| Formula | Symmetry | Case | Theory | Remark | D(E) averaged from about 0.4 eV below to about 0.4 eV above E_F [states/eV per atom] |
|---|---|---|---|---|---|
| tetragonal Sr2Pt3ZnGe4 | P-4m2, no. 115 | cobalt at the platinum position (CoPt) (4-fold site), 16.7% Co | DFT-PBEsol | - | 0.509 |
| SnZr2MoS8 | C2/m | neutral Zr vacancy, 24-atom cell | BLYP | - | 0.537 |
| V3Co | Pm-3n | Ge substituting for Co, 1 in 8 | r2SCAN+rVV10 | - | 0.961 |
| Ag16SiGe | C2/m | - | DFT-HSE06 | doubtful | 0.221 |
| hexagonal Ni10Sn3 | P6_3/m, no. 176 | indium at the tin position (InSn), 1 in 6 | HSE03 | - | 0.731 |
| hexagonal ZrAuIn | P6_3/mmc, no. 194 | neutral indium-site vacancy (VIn), 36-atom cell | DFT-HSE06 | - | 0.368 |
| tetragonal Pt2CuAl3 | P-4m2, no. 115 | germanium at the aluminum position (GeAl) (next to 4 Pt), 1 in 12 | DFT-PBEsol | - | 0.391 |
| Ba2SnBiO6 | Fm-3m | - | DFT-r2SCAN | - | 0.103 |
| Zr3TiSb2As2 | P3m1 | - | rev-vdW-DF2 | - | 0.397 |
| orthorhombic TiMo3Se8 | Pmm2, no. 25 | neutral selenium-site vacancy (VSe) (site 3 of 4), 48-atom cell | DFT-r2SCAN | - | 0.353 |
| tetragonal Ni6In2N | P4/mmm, no. 123 | neutral nitrogen self-interstitial (N_i), 36-atom cell | DFT-r2SCAN | - | 0.689 |
| rhombohedral SrNiCuGa | R3m, no. 160 | - | DFT-r2SCAN | - | 0.531 |